Calculated properties

Compound, Space group, System, Method, Remark, Result
hexagonal C1 W1, P6̄m2, "substrate-free layer, 0.44 nm thick, parallel to the (112̄0) plane, 3 monolayers", RPBE on rescaled r²SCAN geometries, this method missed its lab check on elements' work functions, work function Φ 4.43 eV
dissociation of adsorbed HCOOH into adsorbed COOH and H on Mo(110) with 1.7 preadsorbed ethylbenzene molecules per nm², -, "1.75 nm² cell, PhEt: ethylbenzene", RPBE//rev-vdW-DF2, "the barrier may be too high, as the path starts above the reactants' lowest state; the search may have missed a lower arrangement of the layer; any barrier to entering the layer is left out", E_TS relative to the gas-phase reactant -0.24 eV
HCl + GaCl₂(PH₂)(H₂O) → PH₃ + GaCl₃(H₂O) (in water), -, "pure water as a continuum only, non-dissociated solutes at 1 mol/L", ωB97M-V/C-PCM//B3LYP-D4, checked against only a few measurements, Gibbs free energy of reaction at 25 °C -66.0 kJ/mol
Ga substituting for one Nb atom at a depth of 3.3 Å in Si-terminated NbSi₂(101̄2), -, -, BEEF-vdW on rescaled rev-vdW-DF2 geometries, the same calculation in rev-vdW-DF2 missed its lab check on pure metals, "substitution energy of Ga for Nb (Ga referenced to gas-phase GaH₃ minus 3/2 H₂, Nb to solid Nb) 2.13 eV; segregation energy E_seg with respect to the same type of site at a depth of 4.1 Å (negative if this site is favoured) -0.47 eV"
4H-SiC, P63mc, "Ge on Si's site next to interstitial H, 4H polytype, charge 0, spin 1/2, on the quasi-cubic site of Si, about Cs symmetry, nucleus: H with 3 Si at 1.93 to 1.95 Å and 3 C at 2.09 to 2.12 Å, part of the defect and with the most spin", PBEsol on HSE06 geometries, this charge is never the stable one, ¹H isotropic hyperfine coupling constant 889 MHz; axial component b of the ¹H hyperfine tensor (with A∥ = a + 2b) -0.44 MHz; ∫(ρ↑ − ρ↓) dV over the atom's Voronoi cell 0.421 electrons
adsorbate cyclo[C(CHCH₂)CHCHCHCH] on an IrAl(110) slab with Al and Ir both in the terminating layer, -, -, rev-vdW-DF2, this method missed its lab check, reaction energy of formation from gaseous CH₄ and gaseous H₂ 6.07 eV
ZB GaN containing 33.3% erbium (cation basis), -, "zero external stress, random alloy modelled by one Ga₃₂Er₁₆N₄₈ SQS", HSE06 on r²SCAN+rVV10 geometries, not checked against measurements, relative energy with respect to the wurtzite phase 72.9 meV per formula unit
fluorite CaF₂, -, "vacancy-oxygen pair (V_F–O_F), charge 0, C2v symmetry, local vibrational mode: the 3rd highest of 3", RPBE at r²SCAN's lattice, may lie within the host's longitudinal optical band, harmonic vibrational wavenumber 446 cm^-1
missing N atom near the interface of a SiO₂ film on GaN(11̄00), -, "6.2 Å deep in GaN, measured from interface 2, 4-fold coordinated by Ga", TASK, one site in one model; a metastable level in HSE06; the same calculation in HSE06 missed its lab check, "E_t − E_v (+3/+2), GaN 0.00 eV"
"monoclinic (P21/c) HfO₂ supercell with 12.5 Al atoms per 100 cation sites and 3.12 compensating vacancies per 100 O sites, with the dopants filling consecutive cation planes stacked along [001] of the polar phase", -, fully relaxed Hf₂₈Al₄O₆₂ supercell, DFT-LDA, not checked against measurements, average ion-clamped dielectric constant ε_∞ 4.73
the aqueous cleavage of the Si-O bond of Si(CH3)3-OSi(OH)3 (a cluster model of a silylated oxide or low-k film) by HF, -, "3 further explicit waters, etchant at 1 mol/L, associative path", r²SCAN-D4/SMD//B3LYP-D4, this method missed its lab check; the change with temperature is unreliable, log10 of the per-bond transition state theory rate in s⁻¹ at 80 °C in 1 M etchant -5.1
B-Ta₂O₅, -, "gold interstitial defect, Δμ_i = 0 for all elements, relative to the elemental phases", rev-vdW-DF2 with HSE06 band edges, a lower state may be missing; not checked against measurements, defect formation enthalpy with the Fermi energy at midgap 2.92 eV; stable charge state q at midgap E_F 1 e